Computed values

Q: What does r2SCAN+rVV10 give for RuCp2 adsorbed on bare TiN(111), ending in Ti (coverage 1.08 per nm², intact) (remark: partly dissociated, with a bond stretched by over 18%; may include a change of the slab's magnetic state; the slab's magnetism is unchecked; the slab's magnetism is probably much exaggerated; at best metastable, as a reacted form is lower in r2SCAN+rVV10)?
A: The minimum Ru-Ti distance between adsorbate Ru and surface Ti is 2.57 Å, the minimum C-Ti distance between adsorbate C and surface Ti is 2.04 Å, the minimum H-Ti distance between adsorbate H and surface Ti is 1.92 Å, the maximum adsorption-induced Ru–C bond length change is 0.933 Å, the largest-magnitude change in C-C bond length on adsorption (signed) is 0.165 Å and the maximum adsorption-induced C–H bond length change is 0.106 Å.

Q: What does r2SCAN+rVV10 give for RuCp2 adsorbed on bare C54-TiSi2(001) (coverage 0.64 per nm², intact) (remark: partly dissociated, with a bond stretched by over 18%; the thin slab distorts; the surface is metastable, as it has a lower form)?
A: The minimum Ru-Ti distance between adsorbate Ru and surface Ti is 2.82 Å, the minimum C-Ti distance between adsorbate C and surface Ti is 2.39 Å, the minimum Ru-Si distance between adsorbate Ru and surface Si is 2.34 Å, the minimum H-Ti distance between adsorbate H and surface Ti is 1.90 Å, the maximum adsorption-induced Ru–C bond length change is 1.819 Å and the largest-magnitude change in C-C bond length on adsorption (signed) is -0.071 Å.

Q: What does vdW-DF2 give for Ru(EtCp)2 adsorbed on bare Ti(0001) (coverage 0.84 per nm², intact) (remark: partly dissociated, with a bond stretched by over 18%; at best metastable, as a reacted form is lower in r2SCAN+rVV10)?
A: The minimum Ru-Ti distance between adsorbate Ru and surface Ti is 2.64 Å.